Relaxed structures from a DFT study of W on Hf's site next to interstitial H in HfO2 (P21/c)

They can include metastable forms and reference structures, such as a clean host or a free molecule. Learned potentials proposed many of the starting structures, and made any amorphous part.

A periodic cell (HHf47O96W, charge -3), relaxed in HSE06:
145
Lattice="-4.2489 10.3633 -5.2169 4.2489 10.3633 5.2169 11.0918 -5.1816 -5.2374" pbc="T T T"
Hf 7.703 5.358 -8.857
O 6.088 6.506 -7.863
O 6.62 3.811 -7.72
O 6.645 9.049 -7.728
O 8.487 0.832 -7.035
O 3.329 6.027 -6.997
O 8.479 11.213 -7.036
O 8.363 5.832 -6.811
Hf 5.084 10.149 -6.761
Hf 5.079 4.972 -6.731
Hf 7.335 7.527 -6.361
Hf 7.324 2.341 -6.322
Hf 2.172 7.57 -6.292
O 3.926 3.435 -6.06
O 9.08 3.358 -6.062
O 9.057 8.598 -6.093
O 9.024 -1.715 -5.999
O 3.905 8.638 -6.036
O -1.211 8.658 -6.015
O 5.746 1.243 -5.352
O 10.87 1.213 -5.351
O 5.749 11.625 -5.361
O 10.856 11.599 -5.352
O 0.611 6.431 -5.329
O 5.724 6.434 -5.308
O 10.84 6.438 -5.34
H -2.431 10.799 -5.317
O 0.666 11.603 -5.341
O 10.691 -3.963 -5.219
O 6.225 3.917 -5.119
O 1.097 9.103 -5.087
O 6.221 9.101 -5.134
O 8.042 1.721 -4.415
O 2.911 6.936 -4.401
O 8.018 6.958 -4.399
O 2.953 12.088 -4.424
O 8.043 12.087 -4.442
Hf -0.695 13.072 -4.262
Hf 9.775 2.787 -4.153
Hf 4.658 13.178 -4.164
Hf 9.758 13.174 -4.161
Hf 9.82 -2.388 -4.13
Hf 4.646 2.807 -4.148
Hf -0.458 7.999 -4.12
Hf 4.646 7.982 -4.145
Hf 9.766 7.977 -4.146
Hf 6.872 0.207 -3.688
Hf 12.018 0.199 -3.732
Hf 1.74 5.357 -3.693
Hf 6.87 5.405 -3.715
Hf 12.014 5.402 -3.7
Hf 1.74 10.604 -3.699
Hf 6.872 10.571 -3.733
Hf 11.992 10.57 -3.701
O -2.602 12.402 -3.663
Hf 6.876 15.773 -3.702
O 8.609 4.328 -3.462
O 3.518 4.361 -3.487
O 8.605 9.509 -3.454
O 8.585 -0.869 -3.415
O -1.625 9.513 -3.384
O 3.481 9.512 -3.431
O 3.482 14.682 -3.433
O 8.585 14.684 -3.426
O 5.316 11.7 -2.765
O 5.328 1.348 -2.745
O 10.431 1.336 -2.748
O 0.185 6.535 -2.72
O 5.309 6.527 -2.718
O 10.422 6.514 -2.735
O 0.166 11.685 -2.717
O 10.42 11.682 -2.741
O 5.301 16.894 -2.731
O 0.637 3.894 -2.613
O 5.762 -1.317 -2.487
O 10.898 3.846 -2.516
O 5.811 3.858 -2.523
O 0.687 9.03 -2.489
O 5.789 9.032 -2.515
O 10.884 9.016 -2.489
O 5.784 14.214 -2.537
O 0.739 14.275 -2.41
O 2.58 1.004 -1.972
O 7.619 11.223 -1.851
O 7.618 0.877 -1.808
O 2.488 6.024 -1.795
O 7.618 6.048 -1.821
O 12.732 6.061 -1.813
O 2.506 11.253 -1.821
O 2.518 16.436 -1.812
Hf 4.162 -0.168 -1.539
Hf -0.834 4.886 -1.54
Hf 4.214 4.924 -1.524
Hf 9.342 4.97 -1.548
Hf -0.896 10.143 -1.491
Hf 4.216 10.149 -1.548
Hf 9.33 10.142 -1.539
Hf -0.868 15.323 -1.54
Hf 4.211 15.329 -1.541
Hf 6.418 2.396 -1.082
Hf 11.584 2.385 -1.119
Hf 1.326 7.544 -1.095
Hf 6.422 7.543 -1.087
Hf 11.571 7.558 -1.075
Hf 6.448 12.742 -1.134
Hf 1.314 12.755 -1.097
Hf 1.323 17.928 -1.083
O 3.134 3.365 -0.971
O 8.172 3.461 -0.834
O 13.283 3.475 -0.832
O 3.044 8.646 -0.822
O 8.146 8.638 -0.824
O 3.048 13.832 -0.806
W 1.554 2.087 -0.535
O 4.89 11.636 -0.179
O 4.855 6.434 -0.11
O 9.982 6.436 -0.129
O 0.303 3.888 0.108
O 5.388 3.925 0.1
O 10.479 3.936 0.086
O 0.242 9.109 0.119
O 5.341 9.112 0.092
O 10.447 9.104 0.115
O 0.226 14.276 0.144
O 5.381 14.284 0.054
O 0.225 19.413 0.127
O 7.204 12.077 0.718
O 2.049 6.948 0.809
O 7.171 6.889 0.788
O 12.27 6.936 0.828
O 2.057 12.083 0.785
O 2.074 17.262 0.813
Hf 3.787 8.005 1.091
Hf 8.874 7.994 1.084
Hf 3.812 13.162 1.09
Hf 5.965 5.359 1.519
Hf 5.987 10.635 1.503
O 2.725 4.457 1.722
O 2.602 9.474 1.819
O 7.708 9.491 1.789
O 2.557 14.617 1.819
O 4.337 11.599 2.351
O 4.446 6.55 2.504
O 4.956 9.04 2.723
Hf 3.445 10.221 3.707

A periodic cell (HHf47O96W, charge -1, net moment 2 μB), relaxed in HSE06:
145
Lattice="-4.2489 10.3633 -5.2169 4.2489 10.3633 5.2169 11.0918 -5.1816 -5.2374" pbc="T T T"
Hf 7.728 5.432 -8.981
O 6.171 6.528 -7.906
O 6.649 3.855 -7.737
O 6.656 9.029 -7.746
O 8.511 6.103 -7.104
O 8.482 11.238 -7.056
O 8.472 0.881 -7.047
O 3.362 6.047 -7.026
Hf 5.089 4.972 -6.756
Hf 5.084 10.147 -6.775
Hf 7.304 2.383 -6.329
Hf 2.193 7.556 -6.312
Hf 7.301 7.557 -6.323
O 8.994 -1.716 -6.031
O 3.909 3.464 -6.035
O 9.013 3.484 -6.04
O -1.167 8.576 -6.038
O 3.909 8.649 -6.033
O 9.011 8.657 -6.022
O 5.756 1.263 -5.354
O 10.847 1.261 -5.356
O 10.848 6.437 -5.359
O 5.741 11.62 -5.351
O 10.85 11.613 -5.353
O 0.637 6.421 -5.332
O 5.735 6.438 -5.329
O 0.626 11.619 -5.342
O 10.66 -4.027 -5.217
O 6.22 3.927 -5.119
O 1.11 9.105 -5.104
O 6.218 9.105 -5.125
O -2.185 12.065 -4.554
O 8.058 6.878 -4.451
O 8.051 1.726 -4.437
O 2.933 6.921 -4.423
O 2.942 12.075 -4.427
O 8.056 12.076 -4.443
Hf 9.79 -2.404 -4.177
Hf 4.654 2.807 -4.153
Hf 9.767 2.809 -4.153
Hf 9.764 7.984 -4.15
Hf 9.77 13.18 -4.156
Hf -0.468 7.982 -4.131
Hf 4.651 7.998 -4.143
Hf -0.486 13.165 -4.145
Hf 4.656 13.169 -4.146
Hf 6.88 0.216 -3.709
Hf 11.983 0.198 -3.734
Hf 1.763 5.402 -3.705
Hf 6.871 5.399 -3.705
Hf 11.987 5.392 -3.706
Hf 1.76 10.58 -3.699
Hf 6.875 10.581 -3.717
Hf 11.978 10.58 -3.714
Hf 6.871 15.765 -3.705
O 3.524 4.361 -3.453
O 8.594 -0.861 -3.433
O 8.584 4.307 -3.422
O -1.634 9.495 -3.432
O 3.479 9.497 -3.408
O 8.578 9.475 -3.422
O 3.48 14.664 -3.413
O 8.585 14.676 -3.424
O 5.299 1.335 -2.73
O 10.424 1.332 -2.75
H 2.286 2.599 -2.726
O 0.193 6.526 -2.723
O 5.319 6.539 -2.729
O 10.405 6.514 -2.742
O 0.197 11.694 -2.731
O 5.306 11.697 -2.728
O 10.411 11.701 -2.745
O 5.3 16.876 -2.725
O 5.795 -1.339 -2.506
O 10.89 3.843 -2.514
O 0.605 3.903 -2.524
O 5.798 3.851 -2.501
O 0.676 9.036 -2.495
O 5.787 9.041 -2.499
O 10.887 9.029 -2.508
O 0.666 14.206 -2.495
O 5.787 14.207 -2.506
O 7.629 11.247 -1.86
O 7.618 0.879 -1.823
O 12.695 6.037 -1.81
O 2.512 6.068 -1.83
O 7.616 6.063 -1.82
O 2.508 11.241 -1.809
O 2.499 16.392 -1.807
O 2.45 0.724 -1.731
Hf 4.217 -0.235 -1.519
Hf -0.91 4.951 -1.51
Hf 4.244 4.999 -1.535
Hf 9.331 4.965 -1.537
Hf -0.899 10.154 -1.543
Hf 4.224 10.153 -1.516
Hf 9.331 10.153 -1.538
Hf -0.899 15.325 -1.523
Hf 4.223 15.319 -1.525
W 1.488 2.46 -1.292
Hf 6.434 2.377 -1.093
Hf 11.565 2.374 -1.109
Hf 1.326 7.555 -1.09
Hf 6.444 7.571 -1.085
Hf 11.542 7.553 -1.094
Hf 1.324 12.738 -1.086
Hf 6.45 12.728 -1.098
Hf 1.327 17.916 -1.093
O 8.156 3.465 -0.81
O 13.273 3.461 -0.815
O 3.046 8.65 -0.802
O 8.151 8.658 -0.804
O 3.045 13.822 -0.795
O 3.077 3.566 -0.742
O 4.883 6.448 -0.118
O 9.969 6.436 -0.127
O 4.88 11.634 -0.097
O 0.254 3.918 0.072
O 5.375 3.92 0.119
O 10.468 3.927 0.099
O 0.238 9.105 0.112
O 5.355 9.124 0.123
O 10.453 9.115 0.102
O 0.235 14.282 0.115
O 5.369 14.272 0.115
O 0.273 19.437 0.107
O 7.276 11.98 0.702
O 2.079 6.883 0.788
O 7.187 6.896 0.797
O 12.251 6.936 0.814
O 2.061 12.08 0.803
O 2.07 17.253 0.802
Hf 3.784 8.001 1.094
Hf 8.9 7.991 1.083
Hf 3.78 13.166 1.1
Hf 6.01 5.39 1.521
Hf 6.014 10.608 1.558
O 2.589 4.278 1.834
O 2.594 9.482 1.81
O 7.719 9.476 1.814
O 2.577 14.66 1.809
O 4.44 6.506 2.488
O 4.361 11.676 2.527
O 4.912 9.015 2.718
Hf 3.37 10.177 3.725

A periodic cell (HHf47O96W, charge +1, net moment 2 μB), relaxed in HSE06:
145
Lattice="-4.2489 10.3633 -5.2169 4.2489 10.3633 5.2169 11.0918 -5.1816 -5.2374" pbc="T T T"
Hf 7.712 5.392 -8.905
O 6.158 6.514 -7.942
O 6.656 3.849 -7.732
O 6.65 9.03 -7.738
O 8.487 0.878 -7.05
O 8.491 6.077 -7.061
O 8.485 11.237 -7.05
O 3.367 6.022 -7.03
Hf 5.084 10.148 -6.751
Hf 5.086 4.954 -6.745
Hf 7.311 2.376 -6.321
Hf 2.219 7.519 -6.307
Hf 7.3 7.563 -6.313
O 9.014 -1.707 -6.022
O 3.907 3.444 -6.022
O 9.024 3.473 -6.037
O 3.921 8.629 -6.036
O -1.221 8.71 -6.019
O 9.019 8.651 -6.033
O 10.861 6.441 -5.353
O 10.858 11.623 -5.354
O 10.82 -3.909 -5.342
O 10.854 1.244 -5.344
O 5.743 1.259 -5.342
O 0.621 6.439 -5.337
O 5.739 6.434 -5.338
O 0.628 11.601 -5.344
O 5.735 11.62 -5.338
O 6.219 3.921 -5.119
O 1.129 9.092 -5.126
O 6.221 9.108 -5.116
O -2.227 12.088 -4.479
O 8.056 1.722 -4.435
O 2.94 6.893 -4.42
O 8.051 6.894 -4.435
O 2.928 12.091 -4.42
O 8.05 12.078 -4.431
Hf 9.763 13.165 -4.154
Hf 9.753 -2.38 -4.145
Hf 4.652 2.802 -4.139
Hf 9.774 2.811 -4.15
Hf -0.465 7.993 -4.134
Hf 4.657 7.981 -4.14
Hf 9.764 7.989 -4.149
Hf -0.475 13.16 -4.148
Hf 4.653 13.168 -4.138
Hf 6.893 0.22 -3.728
Hf 11.987 0.219 -3.707
Hf 1.756 5.391 -3.694
Hf 6.874 5.392 -3.707
Hf 11.988 5.403 -3.718
Hf 1.764 10.583 -3.694
Hf 6.871 10.577 -3.7
Hf 11.988 10.579 -3.712
Hf 6.872 15.751 -3.71
O 8.597 -0.859 -3.429
O 3.483 4.318 -3.426
O 8.592 4.304 -3.422
O -1.644 9.502 -3.415
O 3.475 9.492 -3.424
O 8.586 9.49 -3.418
O 3.469 14.671 -3.419
O 8.595 14.668 -3.425
O 5.294 1.312 -2.727
O 10.419 1.337 -2.732
O 0.189 6.523 -2.724
O 5.301 6.502 -2.727
O 10.422 6.517 -2.741
O 0.182 11.706 -2.738
O 5.301 11.695 -2.722
O 10.42 11.699 -2.74
O 5.309 16.871 -2.734
O 5.829 -1.363 -2.515
O 5.783 3.832 -2.507
O 10.909 3.849 -2.515
O 0.688 3.855 -2.489
O 0.669 9.034 -2.509
O 5.781 9.02 -2.506
O 10.902 9.032 -2.514
O 0.671 14.214 -2.504
O 5.785 14.201 -2.502
O 7.602 0.862 -1.817
O 7.619 6.05 -1.822
O 2.496 6.051 -1.807
O 12.729 6.06 -1.826
O 2.496 11.234 -1.814
O 7.606 11.23 -1.802
O 2.509 16.428 -1.821
O 2.433 0.75 -1.67
Hf 4.379 -0.263 -1.532
Hf -0.892 4.96 -1.526
Hf 4.199 4.956 -1.54
Hf 9.339 4.967 -1.541
Hf 4.212 10.144 -1.54
Hf 9.331 10.148 -1.536
Hf -0.893 10.154 -1.527
Hf -0.895 15.324 -1.524
Hf 4.22 15.328 -1.532
H 2.074 -0.003 -1.17
Hf 6.451 2.382 -1.093
Hf 11.551 2.373 -1.101
Hf 6.439 7.542 -1.102
Hf 1.32 7.558 -1.09
Hf 11.55 7.564 -1.101
Hf 1.331 12.748 -1.084
Hf 6.435 12.739 -1.085
Hf 1.327 17.908 -1.092
W 1.251 2.426 -1.023
O 2.981 3.426 -0.843
O 8.156 3.466 -0.81
O 13.275 3.46 -0.824
O 3.046 8.637 -0.81
O 8.15 8.644 -0.808
O 3.048 13.829 -0.798
O 4.87 6.43 -0.121
O 9.986 6.439 -0.129
O 4.868 11.607 -0.103
O 0.269 3.909 0.092
O 5.306 3.911 0.096
O 10.468 3.923 0.098
O 0.247 9.107 0.109
O 5.356 9.104 0.103
O 10.463 9.109 0.097
O 0.242 14.291 0.112
O 5.356 14.284 0.11
O 0.251 19.49 0.104
O 2.067 6.906 0.803
O 7.178 6.899 0.791
O 12.289 6.904 0.797
O 2.083 12.085 0.805
O 7.172 12.075 0.846
O 2.078 17.266 0.787
Hf 3.779 7.981 1.077
Hf 8.894 7.978 1.064
Hf 3.797 13.175 1.096
Hf 6.001 5.392 1.514
Hf 5.994 10.549 1.47
O 2.608 4.297 1.797
O 2.634 9.511 1.801
O 7.739 9.507 1.823
O 2.618 14.673 1.809
O 4.442 6.524 2.493
O 4.502 11.735 2.555
O 4.943 9.051 2.724
Hf 3.339 10.155 3.697

A periodic cell (HHf47O96W, charge +2, net moment 1 μB), relaxed in HSE06:
145
Lattice="-4.2489 10.3633 -5.2169 4.2489 10.3633 5.2169 11.0918 -5.1816 -5.2374" pbc="T T T"
Hf 7.652 5.296 -8.91
O 6.196 6.539 -7.9
O 6.655 3.857 -7.73
O 6.744 8.961 -7.684
O 8.495 11.244 -7.059
O 8.47 0.869 -7.042
O 3.368 6.055 -7.036
O 8.394 6.092 -6.984
Hf 5.051 4.954 -6.749
Hf 5.114 10.114 -6.747
Hf 7.301 2.368 -6.307
W 7.315 7.512 -6.285
Hf 2.19 7.562 -6.311
O 8.879 8.637 -6.065
O 9.043 -1.732 -6.037
O 3.901 3.451 -6.024
O 9.012 3.483 -6.05
O -1.211 8.648 -6.012
O 3.911 8.647 -6.02
O 10.852 1.257 -5.352
O 10.827 6.443 -5.36
O 5.806 6.472 -5.389
O 10.849 11.607 -5.355
O 10.907 -3.945 -5.327
O 5.742 1.252 -5.334
O 0.621 6.456 -5.331
O 0.616 11.639 -5.327
O 5.741 11.584 -5.337
O 6.2 3.935 -5.122
O 6.263 9.05 -5.136
O 1.103 9.116 -5.109
O 8.018 6.914 -4.498
O 8.054 1.722 -4.433
O 2.955 6.885 -4.436
O 2.925 12.089 -4.423
O 8.042 12.066 -4.441
Hf 9.77 2.803 -4.152
O -2.252 12.234 -4.241
Hf 9.737 13.139 -4.161
Hf 9.759 -2.387 -4.15
Hf 4.645 2.792 -4.136
Hf -0.473 7.997 -4.137
Hf 4.649 7.993 -4.141
Hf 9.767 7.982 -4.14
Hf -0.3 13.217 -4.141
Hf 4.656 13.164 -4.138
Hf 6.888 0.207 -3.699
Hf 11.999 0.233 -3.719
Hf 1.76 5.405 -3.709
Hf 6.87 5.367 -3.697
Hf 11.988 5.393 -3.714
Hf 1.768 10.573 -3.697
Hf 6.872 10.563 -3.701
Hf 11.975 10.579 -3.716
H -2.624 12.986 -3.747
Hf 6.867 15.755 -3.71
O 8.64 -0.874 -3.421
O 3.47 4.299 -3.412
O 8.598 4.32 -3.438
O 3.476 9.486 -3.416
O 8.591 9.476 -3.429
O -1.65 9.578 -3.427
O 3.491 14.679 -3.42
O 8.607 14.679 -3.422
O 5.308 6.504 -2.755
O 5.322 1.326 -2.724
O 10.431 1.313 -2.742
O 0.192 6.522 -2.728
O 10.414 6.522 -2.747
O 0.189 11.716 -2.722
O 5.303 11.692 -2.728
O 10.417 11.703 -2.735
O 5.313 16.881 -2.731
O 5.797 -1.332 -2.506
O 5.795 3.843 -2.513
O 10.896 3.84 -2.52
O 0.666 3.853 -2.502
O 0.644 9.039 -2.499
O 5.784 9.027 -2.512
O 10.904 9.028 -2.522
O 0.697 14.224 -2.514
O 5.795 14.207 -2.505
O 7.644 0.854 -1.818
O 12.729 6.05 -1.829
O 2.502 6.052 -1.819
O 7.633 6.071 -1.845
O 2.494 11.227 -1.808
O 7.618 11.234 -1.826
O 2.513 16.429 -1.813
O 2.482 0.872 -1.738
Hf 4.22 -0.215 -1.524
Hf -0.907 4.979 -1.529
Hf 4.217 4.97 -1.543
Hf 9.34 4.967 -1.538
Hf 4.221 10.149 -1.523
Hf 9.335 10.149 -1.535
Hf -0.882 10.152 -1.508
Hf -0.905 15.338 -1.544
Hf 4.23 15.334 -1.53
Hf 1.309 2.417 -1.14
Hf 6.475 2.361 -1.114
Hf 11.542 2.371 -1.105
Hf 1.33 7.556 -1.096
Hf 6.45 7.563 -1.102
Hf 11.559 7.558 -1.103
Hf 1.334 12.735 -1.089
Hf 6.432 12.729 -1.091
Hf 1.327 17.915 -1.087
O 3.06 3.448 -0.783
O 8.174 3.455 -0.825
O 13.261 3.455 -0.825
O 3.043 8.643 -0.808
O 8.164 8.654 -0.806
O 3.033 13.835 -0.808
O 4.885 6.447 -0.128
O 10 6.436 -0.126
O 4.864 11.622 -0.113
O 0.259 3.912 0.13
O 10.473 3.913 0.099
O 5.403 3.951 0.092
O 0.237 9.113 0.101
O 5.359 9.114 0.109
O 10.488 9.104 0.101
O 0.163 14.279 0.082
O 5.347 14.294 0.105
O 0.219 19.445 0.116
O 2.08 6.89 0.788
O 7.2 6.915 0.784
O 12.317 6.886 0.783
O 2.051 12.093 0.796
O 7.174 12.076 0.811
O 2.052 17.287 0.819
Hf 3.793 7.986 1.074
Hf 8.913 8 1.078
Hf 3.777 13.173 1.07
Hf 6.044 5.428 1.516
Hf 6.003 10.571 1.531
O 2.611 4.263 1.807
O 2.613 9.493 1.802
O 7.724 9.499 1.819
O 2.602 14.682 1.799
O 4.433 6.5 2.493
O 4.439 11.708 2.497
O 4.917 9.024 2.723
Hf 3.346 10.14 3.688

A periodic cell (HHf47O96W, charge +3), relaxed in HSE06:
145
Lattice="-4.2489 10.3633 -5.2169 4.2489 10.3633 5.2169 11.0918 -5.1816 -5.2374" pbc="T T T"
Hf 7.736 5.358 -8.912
O 6.175 6.502 -7.997
O 6.661 3.847 -7.739
O 6.645 9.029 -7.736
O 8.498 6.07 -7.071
O 8.481 11.232 -7.05
O 8.503 0.853 -7.037
O 3.368 6.054 -7.045
Hf 5.078 4.969 -6.768
Hf 5.083 10.154 -6.742
Hf 7.331 2.368 -6.336
Hf 2.198 7.555 -6.327
Hf 7.317 7.566 -6.328
O 9.038 3.45 -6.051
O 9.027 -1.712 -6.018
O 3.915 3.455 -5.998
O 3.908 8.641 -6.03
O -1.223 8.687 -6.028
O 9.033 8.653 -6.034
O 5.751 6.448 -5.357
O 10.849 1.213 -5.336
O 5.725 1.277 -5.334
O 0.628 6.445 -5.341
O 10.86 6.43 -5.349
O 0.584 11.624 -5.343
O 5.722 11.623 -5.333
O 10.86 11.618 -5.342
O 6.265 3.948 -5.135
O 1.106 9.11 -5.127
O 6.225 9.116 -5.117
O -2.248 12.135 -4.489
O 8.036 1.725 -4.431
O 2.948 6.885 -4.434
O 8.063 6.916 -4.442
O 2.902 12.098 -4.425
O 8.039 12.072 -4.417
Hf 4.668 7.99 -4.154
Hf 4.635 13.173 -4.15
Hf 9.748 -2.362 -4.134
Hf 4.81 2.849 -4.149
Hf 9.765 2.799 -4.141
Hf -0.457 7.982 -4.14
Hf 9.776 8 -4.146
Hf -0.457 13.159 -4.109
Hf 9.754 13.154 -4.144
H 2.481 2.629 -3.79
Hf 6.879 0.215 -3.707
Hf 11.987 0.198 -3.699
Hf 1.79 5.432 -3.717
Hf 6.913 5.426 -3.714
Hf 11.969 5.386 -3.718
Hf 1.761 10.571 -3.7
Hf 6.869 10.573 -3.694
Hf 12.002 10.569 -3.71
Hf 6.87 15.765 -3.715
O 8.584 -0.876 -3.419
O 3.461 4.245 -3.402
O 8.605 4.316 -3.428
O -1.628 9.511 -3.429
O 3.476 9.491 -3.43
O 8.59 9.497 -3.402
O 3.462 14.686 -3.423
O 8.578 14.655 -3.415
O 5.296 1.35 -2.727
O 10.413 1.33 -2.73
O 0.211 6.472 -2.728
O 5.286 6.487 -2.731
O 10.426 6.518 -2.736
O 0.18 11.701 -2.732
O 5.3 11.706 -2.728
O 10.44 11.69 -2.733
O 5.304 16.886 -2.735
O 5.756 -1.325 -2.505
O 10.906 3.846 -2.51
O 5.809 3.858 -2.525
O 0.662 9.01 -2.51
O 5.78 9.016 -2.506
O 10.917 9.033 -2.514
O 0.676 14.207 -2.512
O 5.772 14.218 -2.498
O 0.759 3.689 -2.373
O 7.6 0.862 -1.812
O 2.504 6.025 -1.813
O 7.624 6.068 -1.824
O 12.74 6.065 -1.836
O 2.493 11.223 -1.816
O 2.491 16.421 -1.812
O 2.418 0.982 -1.719
O 7.597 11.24 -1.749
Hf 4.227 4.988 -1.562
Hf 4.257 -0.221 -1.51
Hf -0.893 4.953 -1.503
Hf 9.34 4.971 -1.534
Hf -0.889 10.143 -1.52
Hf 4.205 10.136 -1.546
Hf 9.335 10.15 -1.533
Hf -0.892 15.335 -1.521
Hf 4.202 15.347 -1.534
W 1.327 2.335 -1.077
Hf 6.445 2.372 -1.095
Hf 11.537 2.364 -1.097
Hf 1.312 7.546 -1.088
Hf 6.447 7.552 -1.097
Hf 11.55 7.561 -1.102
Hf 1.321 12.735 -1.095
Hf 6.421 12.776 -1.148
Hf 1.324 17.916 -1.076
O 2.872 3.391 -0.845
O 13.258 3.448 -0.818
O 8.137 3.475 -0.812
O 3.036 8.62 -0.823
O 8.146 8.658 -0.794
O 3.062 13.808 -0.812
O -0.142 1.321 -0.213
O 4.873 6.429 -0.128
O 9.982 6.459 -0.119
O 4.921 11.597 -0.103
O 0.302 3.844 0.095
O 5.246 3.916 0.067
O 10.454 3.93 0.101
O 0.246 9.086 0.112
O 5.33 9.086 0.103
O 10.465 9.116 0.102
O 0.265 14.285 0.114
O 0.211 19.497 0.106
O 5.366 14.272 0.158
O 2.059 6.884 0.791
O 7.163 6.928 0.812
O 12.326 6.873 0.768
O 2.083 12.061 0.788
O 2.077 17.269 0.8
O 7.107 12.221 0.967
Hf 3.755 7.949 1.064
Hf 8.887 7.997 1.072
Hf 3.758 13.143 1.058
Hf 5.995 5.4 1.514
Hf 5.916 10.46 1.513
O 2.617 4.299 1.793
O 2.63 9.495 1.802
O 7.702 9.586 1.805
O 2.687 14.676 1.816
O 4.438 6.524 2.494
O 4.487 11.714 2.54
O 4.931 9.044 2.715
Hf 3.308 10.12 3.684

A periodic cell (HHf47O96W, charge +2, net moment 1 μB), relaxed in HSE06:
145
Lattice="-4.2489 10.3633 -5.2169 4.2489 10.3633 5.2169 11.0918 -5.1816 -5.2374" pbc="T T T"
Hf 7.733 5.366 -8.923
O 6.171 6.502 -7.981
O 6.658 3.842 -7.739
O 6.647 9.025 -7.738
O 8.496 6.07 -7.071
O 8.481 11.232 -7.052
O 8.507 0.853 -7.044
O 3.365 6.05 -7.045
Hf 5.08 4.969 -6.768
Hf 5.084 10.148 -6.749
Hf 7.338 2.36 -6.34
Hf 2.193 7.555 -6.322
Hf 7.313 7.562 -6.328
O 9.037 3.453 -6.051
O 9.023 -1.718 -6.028
O 3.922 3.447 -6.009
O 3.906 8.642 -6.033
O -1.217 8.663 -6.038
O 9.027 8.653 -6.031
O 10.918 -3.892 -5.397
O 5.748 6.446 -5.354
O 10.862 6.434 -5.352
O 10.852 1.22 -5.346
O 5.727 1.274 -5.335
O 0.624 6.438 -5.341
O 0.598 11.624 -5.348
O 5.727 11.62 -5.339
O 10.854 11.614 -5.343
O 6.266 3.949 -5.134
O 1.1 9.111 -5.124
O 6.222 9.113 -5.117
O -2.211 12.095 -4.487
O 8.037 1.724 -4.432
O 2.943 6.888 -4.438
O 8.062 6.913 -4.442
O 2.914 12.091 -4.43
O 8.037 12.074 -4.415
Hf 4.656 7.985 -4.152
Hf 4.64 13.172 -4.155
Hf 9.761 -2.372 -4.15
Hf 9.767 2.8 -4.147
Hf 4.812 2.852 -4.15
Hf -0.459 7.983 -4.141
Hf 9.776 7.998 -4.148
Hf -0.462 13.163 -4.129
Hf 9.757 13.154 -4.145
H 2.487 2.621 -3.756
Hf 6.88 0.209 -3.706
Hf 11.984 0.198 -3.71
Hf 1.77 5.414 -3.708
Hf 6.907 5.427 -3.71
Hf 11.979 5.39 -3.719
Hf 1.759 10.573 -3.702
Hf 6.866 10.57 -3.695
Hf 12 10.569 -3.708
Hf 6.872 15.767 -3.717
O 8.587 -0.878 -3.425
O 3.474 4.261 -3.418
O 8.603 4.314 -3.429
O -1.631 9.501 -3.426
O 3.476 9.491 -3.424
O 8.587 9.497 -3.406
O 3.465 14.681 -3.427
O 8.582 14.661 -3.421
O 10.415 1.328 -2.737
O 5.301 1.352 -2.731
O 0.202 6.493 -2.731
O 5.296 6.499 -2.732
O 10.425 6.516 -2.74
O 0.185 11.702 -2.736
O 5.302 11.707 -2.729
O 10.434 11.688 -2.733
O 5.303 16.884 -2.737
O 5.755 -1.325 -2.507
O 0.764 3.778 -2.456
O 10.906 3.842 -2.514
O 5.809 3.859 -2.523
O 0.667 9.021 -2.509
O 5.78 9.022 -2.503
O 10.909 9.03 -2.515
O 0.675 14.208 -2.511
O 5.778 14.215 -2.511
O 2.414 0.909 -1.756
O 7.606 0.862 -1.817
O 2.515 6.062 -1.831
O 7.625 6.064 -1.822
O 12.729 6.053 -1.828
O 2.5 11.23 -1.818
O 2.49 16.413 -1.813
O 7.594 11.234 -1.747
Hf 4.206 4.974 -1.553
Hf 4.23 -0.212 -1.517
Hf -0.866 4.931 -1.518
Hf 9.342 4.969 -1.539
Hf -0.889 10.148 -1.526
Hf 4.209 10.138 -1.538
Hf 9.332 10.147 -1.533
Hf -0.894 15.33 -1.523
Hf 4.204 15.341 -1.537
W 1.335 2.329 -1.057
Hf 6.446 2.371 -1.097
Hf 11.544 2.365 -1.1
Hf 1.313 7.551 -1.093
Hf 6.439 7.55 -1.096
Hf 11.551 7.56 -1.103
Hf 1.33 12.739 -1.092
Hf 6.421 12.779 -1.149
Hf 1.321 17.911 -1.079
O 2.899 3.454 -0.836
O 8.144 3.471 -0.817
O 13.261 3.45 -0.816
O 3.032 8.636 -0.813
O 8.149 8.647 -0.804
O 3.063 13.812 -0.808
O 4.869 6.424 -0.127
O 9.982 6.454 -0.123
O 4.926 11.598 -0.099
O 0.283 3.867 0.092
O 5.275 3.914 0.073
O 10.458 3.929 0.096
O 0.244 9.093 0.111
O 5.331 9.081 0.107
O 10.463 9.115 0.099
O 0.259 14.284 0.112
O 5.371 14.274 0.121
O 0.22 19.479 0.107
O 2.062 6.883 0.788
O 7.164 6.923 0.81
O 12.315 6.883 0.772
O 2.088 12.067 0.794
O 2.074 17.265 0.796
O 7.109 12.233 0.967
Hf 3.757 7.956 1.067
Hf 8.888 7.996 1.071
Hf 3.779 13.156 1.079
Hf 5.995 5.396 1.512
Hf 5.921 10.476 1.535
O 2.611 4.293 1.8
O 2.627 9.495 1.806
O 7.711 9.577 1.781
O 2.66 14.669 1.808
O 4.437 6.52 2.493
O 4.465 11.719 2.545
O 4.923 9.038 2.715
Hf 3.32 10.135 3.696
